Hf2Se3(010) slab [C2/c, #15], 11.1 Å film by r²SCAN → work function 4.0 eV
GdTe2 (gadolinium ditelluride) [P4/nmm, #129], (100)-oriented surface, 11.0 Å film by r²SCAN → magnetic moment 2.3 μB/atom
FePdNi3 [P-1] by r²SCAN → volume 12 Å³/atom
C2N2H5Cl [Cmc21, #36], nanosheet, 3 layers by r²SCAN+D3(BJ) (remark: doubtful) → electron affinity 3.7 eV
Ba2InTe4(001) slab [P21/m, #11], 9.3 Å film by HSE → calculated band gap 0.0 eV
MgPSe3, Bi_{Se} defect in a sheet, 1 in 24 by HSE (remark: doubtful) → electron affinity 4.6 eV
SnGeSiO6(11-20) slab [P312, #149], 9.6 Å film by HSE → electron affinity 5.5 eV
PtCu3 [Fmmm, #69] by HSE → calculated band gap 0.0 eV [measured: PtCu3 (disordered fcc (A1), Fm-3m): band gap 0 eV (metallic, no gap)]
La2Pt3GaSi4 [C222, #21] by HSE → density of states within about 0.4 eV of the Fermi level 0.261 states/eV per atom
hexagonal titanium diboride by PBEsol+DMFT → largest lasting moment of a d shell in the paramagnet 0.044 μB, largest instantaneous moment of a d shell 1.551 μB
Sc2AsSb [P63/mmc], neutral Sb vacancy, 32-atom cell by HISS → density of states within about 0.4 eV of the Fermi level 0.238 states/eV per atom
DyAgAu4 [I-4m2, #119] by r²SCAN → magnetic moment 0.8 μB/atom
Cr3Mn3O8 [C2/m, #12] by LDA (remark: not the ground state; doubtful: the moment doesn't fit the electron count, so bands are partly filled on this k-mesh) → calculated gap between filled and empty levels 0.000 eV
Ga7P3As4 [R3m, #160] by GGA-PBEsol → shear modulus (Hill average) 47.15 GPa, Young's modulus (Hill average) 117.1 GPa, elastic constant C11 146.4 GPa, elastic constant C12 44.44 GPa
Bi5SbS3Te6, sheet by r²SCAN+D3(BJ)-ATM (remark: doubtful) → electron affinity 4.4 eV
HfGeO4 (hafnium germanate) [P-421m, #113], (100)-oriented surface, 11.6 Å film by WC → calculated smallest direct gap 3.017 eV
Hf2Ti4In3 [C2/m, #12] by HSE (remark: doubtful: it includes the strain energy of another functional's geometry) → formation energy -0.2 eV/atom
InGa2P3 [Pmn21], C substituting for P (next to 1 Ga and 3 In), 1 in 12 by HSE (remark: doubtful: it includes the strain energy of another functional's geometry) → substitution energy 3.4 eV
SnPbHgO2Cl2 [Cm] by GGA-PBEsol → mean electronic relative permittivity 5.713, long-wavelength refractive index (mean over directions) 2.390
Y3GaSi3 [Imm2, #44] by r²SCAN+SOC → density of states within about 0.4 eV of the Fermi level 0.424 states/eV per atom
ordered MoS0.6Se1.4 [Cm, #8] by HISS+SOC → calculated band gap 1.5 eV
Zr2Sn3S7Se3 [Cm], sheet, 1 layer by r²SCAN+D3(BJ) → ionization potential 6.6 eV
Ti2Mo3 [C2/m, #12] by r²SCAN → density of states within about 0.2 eV of the Fermi level 1.008 states/eV per atom
TaCoSi [Pnma, #62] by r²SCAN+SOC → density of states within about 0.4 eV of the Fermi level 0.395 states/eV per atom